Computed values

When electron-impact dissociative attachment of CHFClI gas forming CHFCl and I⁻ is calculated with r2SCAN-D4//ωB97X-D3(BJ) (remark: not checked against measurements), the thermochemical threshold energy at 0 K is -1.07 eV. We ran LAK with a full core hole on r2SCAN geometries on an O atom (neighbours Ga at 1.94 Å (which has 6 O), In at 2.16 Å (6 O), In at 2.26 Å (6 O), In at 2.55 Å (6 O)) in amorphous In-Ga-Zn oxide (In:Ga:Zn = 4:1:1) (defect-free, quenched sample 4, 1 eV broadening, energy scale calibrated to ZnO's measured peak) (remark: such values missed their lab check; a learned potential made the glass) and found that its onset of the O K-edge absorption (where the cross-section reaches 0.25 Mb) is 531.38 eV, its centroid of the O K-edge absorption (over 528 to 548 eV) is 538.24 eV, its peak energy of the O K-edge absorption (1st of 3 peaks) is 533.6 eV, its peak energy of the O K-edge absorption (2nd of 3 peaks) is 536.9 eV and its peak energy of the O K-edge absorption (3rd of 3 peaks) is 539.5 eV. We ran r2SCAN on HSE06 geometries on a $\mathrm{V_{O}}$-$\mathrm{V_{O}}$ pair in monoclinic HfO$_{2}$ (charge -1, spin 1/2, on the O site with 4 Hf at a mean 2.20 Å and the O site with 4 Hf at a mean 2.20 Å, about Ci symmetry, nucleus: Hf with 5 O at 2.05 to 2.25 Å, with the most spin, mean of 2 alike) (remark: hardly checked against measurements for such a metal; the orbital term is left out, and may be large; the isotropic part lacks core polarization) and found that its isotropic ¹⁷⁷Hf hyperfine coupling a is 15.9 MHz and its axial ¹⁷⁷Hf hyperfine coupling b (A∥ = a + 2b) is -5.82 MHz. We ran PBE0-D3(BJ)//ωB97X-D3(BJ) on dissociative electron capture by gaseous SiH(OSiH$_{3}$) to form the SiH⁻ anion and neutral SiH$_{3}$O (remark: not checked against measurements) and found that its thermochemical threshold energy at 0 K is 3.72 eV. When the etch step (*Ge)(*GeH)2GeCl + HCl(g) → (*Ge)(*GeH)GeCl2 + *GeH2 (HCl breaking the Ge-Ge chain bond) on H-covered Ge(110) with one adatom bound to each topmost Ge (simulation cell of 1.36 nm²) is calculated with r2SCAN+rVV10, the change in the cell's outward dipole (after the step, with any gaseous product gone, from the surface before the step) is -0.15 e Å. We ran RPBE//rev-vdW-DF2 on decomposition of adsorbed Si(CH$_{3}$)$_{3}$ to adsorbed Si(CH$_{3}$)$_{2}$ and adsorbed CH$_{3}$ on the Ni(111) surface (remark: not checked against measurements) and found that its reaction energy (each species adsorbed separately) is -0.02 eV. When an O atom (neighbours Ga at 1.92 Å (which has 4 O), Zn at 1.99 Å (4 O), In at 2.15 Å (5 O), In at 2.48 Å (6 O); 2.55 Å from the defect) at an O vacancy (charge 0; the missing O was bonded to 2 In, 1 Ga and 1 Zn; nearest metals In at 1.4 Å, Ga at 1.7 Å, Zn at 2.5 Å, In at 2.5 Å and In at 3.7 Å) in amorphous In-Ga-Zn-O (In:Ga:Zn = 3:1:1) is calculated with LAK with a full core hole on r2SCAN geometries (remark: such values missed their lab check; a learned potential made the glass), the shift of the onset of the O K-edge absorption (relative to the same atom without the defect) is -0.09 eV and the shift of the centroid of the O K-edge absorption (relative to the same atom without the defect) is -0.24 eV. When CSi in F$\bar{4}$3m (sheared along [$\bar{1}$$\bar{1}$2] on (111), cell otherwise free to relax) is calculated with r2SCAN meta-GGA, the volume change (at 21% shear strain) is 0.0 %, the volume change (at 24.5% shear strain) is 0.1 %, the volume change (at 28% shear strain) is 0.4 %, the volume change (at 30.4% shear strain) is 0.7 %, the volume change (at 31.5% shear strain) is 0.8 % and the volume change (at 32.4% shear strain) is 1.1 %. We ran DFT-LDA on t-Hf$_{0.5}$Zr$_{0.5}$O$_{2}$:Al (P42/nmc) with 6.25% Al on the cation sublattice and 1.56% charge-compensating V_O on the O sublattice (Hf$_{15}$Zr$_{15}$Al$_{2}$O$_{63}$ SQS supercell, one configuration, matched to the polar phase's (001) plane at 0% biaxial strain, own lowest-energy orientation) (remark: not checked against measurements; the tetragonal cell is distorted, and is tetragonal only on average) and found that its shortest edge of the pseudocubic cell is 4.977 Å, its middle edge of the pseudocubic cell is 5.012 Å and its longest edge of the pseudocubic cell is 5.179 Å. We ran a collision-limit estimate on PBE0-D3(BJ) on the gas-phase reaction PH2(vinyl) → PH2 + vinyl (remark: not checked against measurements) and found that its log10 of an upper bound on the high-pressure rate constant in s⁻¹ (200 °C) is -18.0, its log10 of an upper bound on the high-pressure rate constant in s⁻¹ (300 °C) is -11.6 and its log10 of an upper bound on the high-pressure rate constant in s⁻¹ (400 °C) is -7.1. We ran r2SCAN on HSE06 geometries on $\mathrm{Ge_{N}}$ in wurtzite GaN in P6$_{3}$mc (charge 0, spin 1/2, about C1 symmetry, nucleus: Ga with 3 N at 1.93 to 1.96 Å and 1 Ge at 2.26 Å, 2.26 Å from the atom with the most spin) and found that its quadrupole coupling eQVzz/h of ⁶⁹Ga is 10.3 MHz and its net spin on the atom (in its Voronoi cell) is 0.036 electrons. We ran r2SCAN-D4//ωB97X-D3(BJ) on the gas-phase dissociative ionization e⁻ + MoH(CO)2 → MoH(CO) + CO⁺ + 2 e⁻ (remark: not checked against measurements) and found that its thermochemical threshold energy at 0 K is 15.93 eV. When the etch step (*Si)2(*SiCl)SiCl + MeOH(g) → (*Si)2(*SiCl)Si(OCH3) + HCl(g) (MeOH replacing Cl) on Si(100)-(2×1), with one Cl on each dimer atom (1.18 nm² cell) is calculated with rev-vdW-DF2//r2SCAN+rVV10 (remark: r2SCAN+rVV10 missed its lab check on barriers), the activation barrier (from the adsorbed state) is 0.51 eV, the transition-state energy (relative to the separated reactants) is 0.32 eV, the reverse barrier (from the adsorbed products) is 0.28 eV and the overall barrier (largest rise from any state to a later one, desorption included) is 0.51 eV. We ran transition-state theory on rev-vdW-DF2//r2SCAN+rVV10 on the reaction O-H* + MoCl5 → O-MoCl4* + HCl at a full inhibitor layer of bis(dimethylamino)dimethylsilane (bound by SiMe2(NMe2)2 + H* → SiC4H12N* + C2H7N; 3.1 per nm²), less one molecule per cell, on amorphous Ta$_{2}$O$_{5}$ surface bearing 4.7 OH groups per nm² (surface cell area 1.27 nm², p = 10 Pa) (remark: not checked against measurements; an unconfirmed saddle; one patch of a glass that a learned potential made; other bonds change too; the adsorbed precursor is ionized, so this holds only at about one per cell; the slab has a lower form; with estimated vibrations) and found that its log10 of the net rate per site in s⁻¹, ignoring competing reactions (250 °C) is 2.6, its log10 of the net rate per site in s⁻¹, ignoring competing reactions (400 °C) is 1.7 and its log10 of the net rate per site in s⁻¹, ignoring competing reactions (550 °C) is 1.2. When the gas-phase dissociation TaCl4(NHMe) → TaCl3(NHMe) + Cl is calculated with PBE0-D3(BJ)//ωB97X-D3(BJ) (remark: not checked against measurements), the bond dissociation energy at 0 K is 3.84 eV. When $\mathrm{W_{i}}$ diffusion in diamond (C) (path: the lowest for long-range travel, charge 0) is calculated with r2SCAN meta-GGA (remark: a rival form or path lies close; this method missed its lab check), the lowest principal value of the saddle's elastic dipole less the ground state's orientation average (positive if it expands the crystal) is -30.9 eV, the middle principal value of the saddle's elastic dipole less the ground state's orientation average (positive if it expands the crystal) is 28.2 eV and the highest principal value of the saddle's elastic dipole less the ground state's orientation average (positive if it expands the crystal) is 29.0 eV.